First-principles data

CsLuS2 (R-3m), (11-20) surface, 7.9 Å film
functional: HSE06@PBE
calculated band-gap energy: 3.4 eV

monoclinic ordered MnSi$_{0.5}$Ge$_{0.5}$(100) surface (P2$_1$), 13.8 Å film
functional: DFT-r2SCAN
magnetic moment: 1.2 μB/atom

rhombohedral GeSb$_2$Se$_2$Te$_2$ (R3m), free-standing 2D crystal, 1 layer
functional: DFT (LDA)
energy of cleavage: 0.4 J m-2

rhombohedral Ba$_2$PCl (R$\bar{3}$m)
functional: DFT-r2SCAN
calculated widest band gap in the vicinity of the Fermi level: 1.354 eV
calculated HOMO-LUMO gap: 1.354 eV

tetragonal ordered Sn$_{0.5}$Si$_{0.5}$O$_2$ (I$\bar{4}$)
functional: HSEsol
calculated minimum direct band gap: 5.327 eV

trigonal HfSe$_2$ (P$\bar{3}$m1), P$_{\mathrm{Se}}$ center, under -3% of biaxial strain in the (0001) plane, 1 in 18
functional: PET-MAD-S 1.6+D3(BJ) (machine-learned potential)
ΔE$_{sub}$: 1.8 eV

MoSeTe (P-3m1), sheet, 1 layer
functional: RPBE
calculated minimum direct band gap: 1.345 eV

trigonal Li$_2$HfN$_2$(10$\bar{1}$1) surface (P$\bar{3}$m1), 7.5 Å film
functional: PBE0@PBE
ionization potential: 4.5 eV